reaction Ti(N(CH3)2)3(Cp)* → Ti(cyclo[CCHCHCHCH])(N(CH3)2)3* + H* on N/Ti-terminated TiN(100)
functional: r2SCAN+rVV10//rev-vdW-DF2
remark: this method puts whole depositions too far uphill
reaction energy at infinite separation of the adsorbed species: -1.11 eV

h-boron nitride, hydrogen interstitial
functional: HSE
maximum stable charge state: 1 e
minimum stable charge state: -1 e